Simulation summary

1. half-Heusler lithium zinc arsenide in F-43m, (001) plane strained biaxially by -2%: TPSS strain energy 7.901 meV atom⁻¹, average of the two in-plane principal stresses (tension taken as positive) -2.524 GPa
2. ordered Si0.5Ge0.5 in Pmma, (001) plane strained biaxially by -0.5%: Tersoff (force field) strain energy 0.505 meV atom⁻¹, average of the two in-plane principal stresses (tension taken as positive) -0.764 GPa